Computed values

Within DFT-r2SCAN, Pt6AlPb [I4/mmm] is found to have a crystal density of 16.57 g/cm3, a formation energy with respect to competing phases of 67 meV atom⁻¹, a cohesion energy of 5.44 eV per atom and an electronic density of states at the Fermi level N(E_F) of 0.72 per eV per atom.

Within HSEsol, triclinic Ni8OSe15 [P1, #1] is found to have a crystal density of 6.47 g/cm3 and a formation energy with respect to competing phases of 88 meV atom⁻¹.

orthorhombic HfZnGaAl [Pmmm, #47] was studied in DFT-r2SCAN, where its crystal density equals 8.73 g/cm3, its formation energy with respect to competing phases equals 2 meV atom⁻¹, its cohesion energy equals 3.99 eV per atom and its electronic density of states at the Fermi level N(E_F) equals 0.22 per eV per atom.

MnCoGe2 [P21] was studied in DFT-r2SCAN, where its crystal density equals 8.27 g/cm3, its formation energy with respect to competing phases equals 169 meV atom⁻¹, its cohesion energy equals 3.94 eV per atom and its electronic density of states at the Fermi level N(E_F) equals 0.48 per eV per atom.

Li14Pt5B10C10 [R-3m] was studied in r2SCAN+D4, where its crystal density equals 6.21 g/cm3, its formation energy with respect to competing phases equals 12 meV atom⁻¹ and its electronic density of states at the Fermi level N(E_F) equals 0.08 per eV per atom.

monoclinic Y12RuTa3O28 [P2, #3] was studied in DFT-r2SCAN, where its crystal density equals 6.17 g/cm3, its formation energy with respect to competing phases equals 0 meV atom⁻¹ and its cohesion energy equals 7.17 eV per atom.

Within DFT-r2SCAN, W2Co5Ni [Amm2] is found to have a crystal density of 13.01 g/cm3, a cohesion energy of 5.47 eV per atom and an electronic density of states at the Fermi level N(E_F) of 0.381 per eV per atom.

Within r2SCAN+rVV10, monoclinic Tl2CS3 [C2/c, #15] is found to have a crystal density of 6.04 g/cm3, a formation energy with respect to competing phases of 90 meV atom⁻¹ and a cohesion energy of 3.74 eV per atom.

Within DFT-r2SCAN, antifluorite Mg2Ge is found to have a crystal density of 3.12 g/cm3, a formation energy with respect to competing phases of -101 meV atom⁻¹ and a cohesion energy of 2.79 eV per atom. Experiment gives Mg2Ge (Fm-3m) a density of 3.09 g/cm³ (298 K).

Within DFT-r2SCAN, KCN [Pmmn] is found to have a crystal density of 1.60 g/cm3, a formation energy with respect to competing phases of 121 meV atom⁻¹ and a cohesion energy of 4.79 eV per atom. Measurements on KCN (Fm-3m) find a density of 1520 kg/m³ (289 K).

Within DFT-r2SCAN, cubic Ta2C3 [I-43d, #220] is found to have a crystal density of 13.05 g/cm3, a formation energy with respect to competing phases of 725 meV atom⁻¹, a cohesion energy of 7.58 eV per atom and an electronic density of states at the Fermi level N(E_F) of 0.47 per eV per atom.

orthorhombic Ni5N [Cmmm, #65] was studied in DFT-r2SCAN, where its crystal density equals 8.47 g/cm3, its formation energy with respect to competing phases equals 86 meV atom⁻¹, its cohesion energy equals 4.59 eV per atom and its electronic density of states at the Fermi level N(E_F) equals 0.82 per eV per atom.